According to LAK on r2SCAN geometries, a Zn atom (bonded to 4 O; 2.70 Å from the defect) at interstitial H (charge +1; as a hydroxyl; nearest metals Zn at 2.4 Å, Zn at 2.5 Å, Zn at 2.7 Å, Ga at 3.1 Å and Ga at 3.1 Å) in In-Ga-Zn oxide (amorphous, 1:2:1 metal atomic ratio) (remark: such values missed their lab check; a learned potential made the glass) has a nuclear quadrupole coupling constant C_Q of ⁶⁷Zn of -13.4 MHz.

At the LAK on r2SCAN geometries level, an O atom (bonded to 2 In, 1 Ga and 1 Zn; 2.79 Å from the defect) at interstitial H (charge -1; as H on metal; nearest metals In at 1.8 Å, In at 2.1 Å, Zn at 2.6 Å, Ga at 3.1 Å and In at 3.2 Å) in In-Ga-Zn oxide (amorphous, 3:1:2 metal atomic ratio) (remark: such values missed their lab check; a learned potential made the glass; usually not the lowest form at this charge) shows a ¹⁷O C_Q of -2.02 MHz.

According to r2SCAN+rVV10, the reaction Hf(NMe2)4 → HfC8H24N4(H)* (in which the surface's O-H bond parts, with what it took from the surface in brackets; Hf(NMe2)4 = tetrakis(dimethylamido)hafnium) at a full inhibitor layer of ethanol (bound by EtOH + OH* → C2H5O* + H2O; 5.9 per nm²), less one molecule per cell, on amorphous HfO2 with 6.7 OH/nm² (surface cell area 1.19 nm²) (remark: one patch of a glass that a learned potential made) has an atoms-in-molecules (AIM) charge of the reacting O atom at the transition state of -1.33 e, an atoms-in-molecules (AIM) charge of the reacting H atom at the transition state of 0.56 e and an atoms-in-molecules (AIM) charge of the reacting N atom at the transition state of -1.23 e.

According to r2SCAN-D4//PBE0-D3(BJ), the gas-phase reaction Mo(NtBu)2(OiPr)2 → Mo(NtBu)2(OH)(OiPr) + propene (remark: not checked against measurements) has a reaction enthalpy ΔHr at T = 298 K of 77.2 kJ/mol.

According to DD-r2SCAN, an arsenic-on-aluminum substitution in w-AlN (most favourable atomic arrangement for each defect charge) (remark: not checked against measurements) has a lowest eigenvalue of the elastic dipole tensor in charge state -2, with the Fermi level at the VBM (positive for lattice expansion) of 12.6 eV, a middle of the three eigenvalues of the elastic dipole P, charge state q = -2, Fermi level pinned at the VBM, P > 0 for expansion of 20.2 eV and a largest principal value of the elastic dipole tensor in charge state -2 with the Fermi level at the VBM (positive for lattice expansion) of 27.3 eV.

According to rev-vdW-DF2, cod adsorbed on Ir(111) (cod: 1,5-cyclooctadiene) has a ΔZPVE on adsorption of -0.03 eV, a net QTAIM charge on the adsorbate of -0.08 e, a work function change upon adsorption at one adsorbate per 1.03 nm² of -1.33 eV and an upper end of the adsorbate's harmonic vibrational spectrum of 2955 cm^-1.

According to r2SCAN meta-GGA, an O atom (bonded to 2 In and 1 Ga; 2.63 Å from the defect) at an O vacancy holding one H (charge +1; as H on metal; the missing O was bonded to 3 In and 1 Zn; nearest metals In at 1.9 Å, In at 2.2 Å, In at 2.3 Å, Ga at 3.5 Å and Zn at 3.5 Å) in In-Ga-Zn oxide (amorphous, 2:1:1 metal atomic ratio) (remark: not checked against measurements; a learned potential made the glass; includes a lasting rearrangement of the glass; without the cell's charged background, about 0.2 eV higher per unit of positive charge; with the core hole its sign may differ) has an initial-state O 1s core-level shift (CLS) from the mean O binding energy in the defect-free film of -0.19 eV and an initial-state O 1s core-level binding energy shift relative to the same atom in the defect-free structure of -0.01 eV.

According to RPBE on r2SCAN geometries, Ti in solid solution in CoSi2 [#225] (element-rich limits at μi = μi(pure element) or where a vacancy formation energy reaches zero, other compounds neglected) (remark: not checked against measurements) has an activation energy for interstitial diffusion at equilibrium under Co-rich conditions, referenced to the most stable site of 2.94 eV and an activation energy for interstitial diffusion at equilibrium under Si-rich conditions, referenced to the most stable site of 2.94 eV.

At the PBEsol + Boltzmann transport with a constant mean free path level, Ni12P5 [I4/m] (r2SCAN structure) (remark: not checked against measurements) shows a Δρ⊥/ρ0 (orbital, averaged over three axes, Bλ = 100 T·nm) of 3.0 %, a Δρ⊥/ρ0 (orbital, averaged over three axes, Bλ = 1000 T·nm) of 66 %, a longitudinal orbital magnetoresistance Δρ/ρ at Bℓ = 100 T nm, averaged over three axes of 1.3 % and a longitudinal orbital magnetoresistance Δρ/ρ at Bℓ = 1000 T nm, averaged over three axes of 20 %.

According to r2SCAN-D4//ωB97X-D3(BJ), the gas-phase dissociative ionization e⁻ + PHF2 → PF2 + H⁺ + 2 e⁻ (remark: not checked against measurements) has a thermochemical onset at 0 K of 16.61 eV.

At the r2SCAN+rVV10 level, the etch step F2(g) → F (on 1 Al) + F (on 1 O) (F2 breaking its F-F bond) on clean alpha-Al2O3 (0001) (cell area 1.37 nm²) (remark: charges from the smooth valence density) shows a net charge of the gas-derived atoms from Bader analysis of the adsorbed product state of -1.04 e.

At the r2SCAN on r2SCAN+rVV10 geometries level, an N atom (in a molecule with no bond to the surface; bonded to 2 C and Si; accepting an H bond from O) of intact adsorbed SiMe3(NMe2) on (OH + H)/Si(100)-(2×1) (one pair per dimer, all OH on one side of the row) (0.85 nm⁻² coverage) shows a ground-state q_Bader(N) of -1.49 e, a N Bader charge (core-hole state, incl. hole charge) of -1.31 e and a core-hole-induced increase in the adsorbate's Bader electron count (overestimates CT) of 0.11.

According to DFT-LDA, a 5-layer stack of BN in Ab Ca Ac Ca Ab stacking (stacking written from the bottom layer up, anion sites capitalized) (remark: not checked against measurements) has a ΔV (electrostatic potential averaged over atomic sites, layer 2 − layer 1, counted from the bottom) of -128.8 mV, a ΔV (electrostatic potential averaged over atomic sites, layer 3 − layer 2, counted from the bottom) of -2.6 mV, a ΔV (electrostatic potential averaged over atomic sites, layer 4 − layer 3, counted from the bottom) of 2.6 mV and a ΔV (electrostatic potential averaged over atomic sites, layer 5 − layer 4, counted from the bottom) of 128.8 mV.

At the scalar-relativistic PBE0 level, a pair of neutral Rb and Nb atoms in vacuum (zero of energy at infinitely separated atoms, lowest electronic state obtained) (remark: not checked against measurements) shows an interaction potential at an internuclear distance of 1.3 Å of 59.63 eV, an interaction potential at an internuclear distance of 1.4 Å of 40.05 eV, an interaction potential at an internuclear distance of 1.5 Å of 26.96 eV, an interaction potential at an internuclear distance of 1.6 Å of 18.10 eV, an interaction potential at an internuclear distance of 1.8 Å of 8.031 eV and an interaction potential at an internuclear distance of 2 Å of 3.522 eV.

According to B3LYP-D4/C-PCM with 12 explicit outer waters, [SnF4]2- in aqueous media (sawhorse structure, 2S + 1 = 1) has a mean distance from tin to the coordinated fluorine atoms of 2.210 Å, a total number of HBs donated to the outer solvating waters of 0.00 and a number of hydrogen bonds accepted from outer-sphere water molecules of 7.

According to HSE06 ΔSCF on r2SCAN+rVV10 geometries, a Cl atom (bonded to Mo) of intact adsorbed MoO2Cl2 on OH-terminated m-ZrO2(-111) (4.5 bridging OH nm⁻²) (0.75 nm⁻² coverage) (remark: its lab check passed, but had no case like this; a bond of the surface opens) has an EB(Cl 2p3/2) (adsorbate-free surface E_vac = 0, calibrated to one experimental line) of 203.82 eV.

According to r2SCAN+rVV10//rev-vdW-DF2, the reaction SiH2I* → SiHI* + H* on Si-terminated hexagonal MoSi2(10-11) (remark: not checked against measurements; the surface itself rearranges) has a ΔEr (each adsorbed species calculated separately) of -0.58 eV.

According to harmonic transition-state theory on rev-vdW-DF2, the reaction Ta(CH3CH(CH2)CH3)Cl4* + H* → TaCl4* + CH3CH(CH3)CH3* on Al-terminated Al3Ta(110) (remark: this method missed its lab check on barriers; the program warned about an electronic state) has a log10 of the reverse rate coefficient in s⁻¹ per surface site at 300 °C, for unit coverages of the reacting species of -2.9.

According to PBEsol on rescaled r2SCAN geometries, an unsupported 1.12-nm-thick nanosheet with (111) faces, made of RuAl [#221] (13 atomic planes, Al termination on each side, ordered N adsorption on the top surface at 6.5 atoms nm⁻²) (remark: this method missed its lab check on elements' work functions) has a (Φ_top + Φ_bottom)/2 of 4.45 eV.

According to scalar-relativistic r2SCAN, an isolated pair of neutral Ni and Hg atoms (lowest electronic state found, spin-unrestricted) (remark: spin-contaminated, so the true ground state's may differ) has a 2M_S at R = 1.8 Å of 0.00.

According to ωB97M-V//ωB97X-D3(BJ), the gas-phase silylation Ti(N(CH3)2)3Cp + SiH4 → Ti(N(CH3)2)2(SiH3)Cp + HN(CH3)2 has an Eckart tunnelling factor κ at 100 °C for the highest TS of 1.3, an Eckart tunnelling factor κ at 200 °C for the highest TS of 1.2, an Eckart tunnelling factor κ at 300 °C for the highest TS of 1.1 and an Eckart tunnelling factor κ at 400 °C for the highest TS of 1.1.

At the ωB97X-D3(BJ) level, gaseous SnH3Cl⁻ (doublet, anion of: chlorotrihydridotin) shows a shortest Sn–H bond length (central atom to ligand) of 1.738 Å, a maximum Sn–H distance (central atom to ligand) of 1.819 Å, a d(Sn–Cl) of 2.691 Å, a θ_min(Cl–Sn–H) of 94 degrees, a largest chlorine–tin–hydrogen bond angle of 159 degrees and a smallest H–Sn–H bond angle of 99 degrees.

According to PBE0-D3(BJ), the gas-phase reaction CuCp(vtms) → CuCp + SiMe3(vinyl) (vtms: vinyltrimethylsilane) (remark: this method missed its lab check) has a BDE at 298 K of 193.7 kJ/mol and a reaction entropy at 298 K and 1 bar of 171 J/(mol K).

At the transition-state theory on HSE06-D3(BJ)//r2SCAN+rVV10 level, HfCl4 adsorbed on a full inhibitor layer of methanesulfonic acid (bound by MeSO3H + OH* → CH3SO3* + H2O; 3.4 per nm²), less one molecule per cell, on amorphous SiO2 with 4.1 OH per nm² (1.45 nm² cell, gas at 10 Pa) (remark: not checked against measurements; one patch of a glass that a learned potential made; the slab has a lower form; with estimated vibrations) shows a log10 of the equilibrium fractional coverage by the intact molecule at 250 °C, ignoring reactions of -1.7.

At the r2SCAN with semicore states level, an O atom (bonded to 2 In and 1 Zn at 1.87 to 2.11 Å) in In-Ga-Zn oxide (amorphous, 2:1:2 metal atomic ratio) (pristine, quenched model 1) (remark: such values missed their lab check; a learned potential made the glass) shows a ¹⁷O C_Q of 4.65 MHz.

At the r2SCAN + transition-state theory level, O-vacancy defect in a-In-Ga-Zn-O of metal composition In:Ga:Zn = 1:1:4 (atomic) (sample #5, 156 atoms) (remark: a learned potential made the glass; not checked against measurements; corrected for the glass's own relaxation) shows a log10 defect diffusivity (cm²/s), 100 °C, EF at conduction band minimum, trapping at q = 0 of -18.4, a log10 defect diffusivity (cm²/s), 200 °C, EF at conduction band minimum, trapping at q = 0 of -14.9, a log10 defect diffusivity (cm²/s), 300 °C, EF at conduction band minimum, trapping at q = 0 of -12.6 and a log10 defect diffusivity (cm²/s), 400 °C, EF at conduction band minimum, trapping at q = 0 of -11.0.

At the optB88-vdW//rev-vdW-DF2 level, the reaction Zr(CH3NCH2)* → Zr* + CH3NCH2* on Si-terminated ZrSi2(021) (axes c < a < b) (remark: this method puts whole depositions too far uphill) shows a ΔEr (each adsorbed species calculated separately) of 0.17 eV.

According to CCSD(T)//PBE0-D3(BJ), the gas-phase reaction CH3N(CH3)CH2CH2NCH2 → HN(CH3)2 + CH2CHNCH2 (remark: the same calculation in ωB97M-V missed its lab check on main-group barriers) has a ΔH‡ at 298 K for one step of 230.2 kJ/mol.

At the r2SCAN-D4//ωB97X-D3(BJ) level, gaseous PdI (name: palladium monoiodide) (remark: not checked against measurements; includes a large, rough spin-orbit shift; a ground state's spin is unsure) shows an adiabatic ionization energy of 8.62 eV.

According to r2SCAN ΔSCF, a phosphorus-on-zinc substitution in wurtzite ZnO [#186] (charge +3, atom: Zn with 4 O at 1.92 to 2.26 Å, 3.3 Å from the defect) (remark: such values missed their lab check, which had only other elements) has a Zn 2p core-level shift (CLS) referenced to the ideal bulk crystal of 1.61 eV, an initial-state contribution to the Zn 2p core-level shift relative to the perfect crystal of 1.61 eV and a screening contribution to the Zn 2p binding-energy shift with respect to the pristine crystal of 0.00 eV.

According to transition-state theory on HSE06-D3(BJ)//r2SCAN+rVV10, the reaction C6H6N* + H2O → aniline + OH* at a full inhibitor layer of aniline (bound by aniline + OH* → C6H6N* + H2O; 2.7 per nm²) on amorphous TiO2 with 4.1 OH/nm² (1.46 nm² periodic slab, gas held at 10 Pa) (remark: r2SCAN+rVV10 missed its lab check on layers' densities and losses; a lower path may exist; one patch of a glass that a learned potential made) has an activation energy for reaction out of the adsorbed state from the Arrhenius equation at 250 °C of 0.45 eV, a log10 k_fwd (k_fwd in s⁻¹, adsorbed reactant) at 250 °C of 8.2, a log10 kr (reverse reaction, kr in s⁻¹) at 250 °C of 5.2 and a log10 of the probability of reaction per gas-surface collision at 250 °C of -3.0.

According to binary-encounter-Bethe (BEB) theory on Hartree-Fock orbitals with an ωB97M-V threshold, gaseous MoH2F3 (name: trifluorodihydridomolybdenum) (remark: not checked against measurements; Hartree-Fock's electronic state may differ from DFT's) has a peak electron-impact TICS of 7.50 Å² and an electron ionization (EI) cross-section peak energy of 108 eV.